Calculations on CH3CH2OH* on Cl-precovered Ir(111), 7.8 Cl nm⁻² (supercell area of 1.03 nm²) with rev-vdW-DF2 (remark: the layer rearranges into a higher form than its reference, and a lower one may exist; the search may have missed a lower arrangement of the layer) yield a Bader net charge Q_ads of 0.14 e, a work-function difference between the surface with and without the adsorbate of -0.70 eV and a maximum harmonic vibrational wavenumber of the adsorbate of 3113 cm-1.